Calculated properties

Q: What does DFT (r2SCAN) give for As on Si's site next to a vacancy of Si in diamond cubic Si (Fd-3m) (net spin 1 μB at charge 0 and 0 μB at charge -1) (remark: the spin is unsure; a lower electronic state was found; such values missed their lab check)?
A: The emission bandwidth at 0 K for hole capture by a center of charge -1 is 0.07 eV.

Task: estimate the HISS result for B$_{i}$ in baddeleyite-type hafnia (spin-polarized, total moment 1 μB at charge state -2 and 0 μB at charge state -3, not the lowest-energy structure but a metastable one at charge state -3) (remark: one charge is never the lowest (negative U); the host also self-traps holes; such values missed their lab check).
Answer: emission bandwidth at 0 K for hole capture by a center of charge -3 0.50 eV

Task: estimate the HISS result for Ir$_{Si}$ in 4H-silicon carbide (Si(h) site, total magnetization 2 μ_B (q = -1) and 3 μ_B (q = -2)) (remark: such values missed their lab check).
Answer: emission bandwidth at 0 K for hole capture by a center of charge -2 0.37 eV

Q: What does DD-r2SCAN give for the (As$_{Si}$ + V$_{O}$) complex in low quartz (silicon dioxide) (spin-polarized, total moment 1 μB at charge state +2 and 0 μB at charge state +1, not the lowest-energy structure but a metastable one at charge state +2) (remark: such values missed their lab check)?
A: The emission bandwidth at 0 K for electron capture by a center of charge +2 is 0.71 eV.

Task: estimate the hybrid DFT (HSE06) result for the (V$_{Si}$ + F$_{i}$) complex in zinc-blende Si$_{0.5}$Ge$_{0.5}$ (ordered alloy, total magnetic moment 0 μB for q = +1 and 1 μB for q = 0) (remark: the same atoms are lower as another defect; such values missed their lab check).
Answer: emission bandwidth at 0 K for hole capture by a center of charge 0 0.09 eV

Q: What does HISS give for Ru$_{i}$ in α-gallium(III) nitride (spin-polarized, total moment 1 μB at charge state +1 and 0 μB at charge state 0, not the lowest-energy structure but a metastable one at charge state +1) (remark: one charge is never the lowest (negative U); the spin is unsure; such values missed their lab check)?
A: The emission bandwidth at 0 K for electron capture by a center of charge +1 is 0.42 eV and the emission bandwidth at 0 K for hole capture by a center of charge 0 is 0.42 eV.

Task: estimate the DFT (r2SCAN) result for Mn on Si's site in beta-Si3N4 (P63/m) (net spin 4 μB at charge -1 and 5 μB at charge -2) (remark: such values missed their lab check).
Answer: emission bandwidth at 0 K for electron capture by a center of charge -1 0.60 eV and emission bandwidth at 0 K for hole capture by a center of charge -2 0.58 eV

Q: What does hybrid DFT (HSE06) give for C on O's site in beta-Ga2O3 (C2/m) (on the O site with 3 Ga neighbours at a mean 1.87 Å, net spin 0 μB at charge 0 and 1 μB at charge -1) (remark: one vibration describes it poorly; the host also self-traps holes; such values missed their lab check)?
A: The emission bandwidth at 0 K for hole capture by a center of charge -1 is 0.42 eV.